Computed values

GGA-PBEsol run on MnCo2Al, (110) film, about 10 Å thick, with Sn for the outermost Al finished: work function = 4.65 eV
rev-vdW-DF2 run on titanium diselenide [P6₃/mmc, No. 194], free-standing 2D crystal, 3L finished: work function = 5.59 eV
DFT-LDA run on Zr4CN3 [P4/mmm], (110) surface, 6.9 Å film finished: work function = 2.96 eV
r²SCAN run on SnV, (10-11) slab, thickness ~8 Å, Pb replacing the outermost Sn atoms (remark: doubtful) finished: work function = 4.48 eV
r²SCAN run on LiZrPtGa [F-43m], (110) surface, 8.9 Å film finished: work function = 3.11 eV
r2SCAN+D3(BJ)-ATM run on Pd₄Sc₂LaMg (11-20) [R-3m, No. 166], thickness t = 11.4 Å finished: work function = 3.57 eV
GGA-PBEsol run on GaSnBi, (110) film, about 12 Å thick, with In for the outermost Ga finished: work function = 3.97 eV
HSE run on TiTa₂SiC₄ (11-20) [P3m1, No. 156], thickness t = 6.5 Å finished: work function = 3.79 eV
r²SCAN run on VZrHfN₃ (010) [Imm2, No. 44], thickness t = 4.4 Å finished: work function = 2.54 eV
r²SCAN run on InTi₅, (010) slab, roughly 12 angstroms thick finished: work function = 4.03 eV
r2SCAN+SOC run on AgPt₃ (11-20) [R-3m, No. 166], thickness t = 4.1 Å finished: work function = 4.95 eV
r²SCAN run on Ni₃Ti₃GeSi₂ (10-10) [P-62m, No. 189], thickness t = 21.0 Å finished: work function = 3.57 eV
GGA-PBEsol run on In₇Au₂Sr₃ (100) [C2/m, No. 12], thickness t = 15.0 Å finished: work function = 3.51 eV
HSE run on TaYGe (100) [P4/nmm, No. 129], thickness t = 4.0 Å finished: work function = 3.32 eV
HSEsol run on Ti4Ni2P3 [Amm2], (010) surface, 5.4 Å film finished: work function = 3.59 eV
r²SCAN run on Zn₂Au₂Mg₃ (110) [Cmmm, No. 65], thickness t = 11.9 Å finished: work function = 4.35 eV